DFT results

At the mBEEF level, Mo₃Nb₂Ta (No. 65) shows a density of states within about 0.2 eV of the Fermi energy of 0.621 states/eV per atom.